We ran PBEsol on Zr4C3S (R-3m) and found that its density is 6.43 g/cm³ and its states at Fermi level is 0.21 per eV per atom.

When NaBa2As (R-3m) is calculated with HSE06, the density is 3.17 g/cm³ and the energy above competing phases is 10 meV/atom.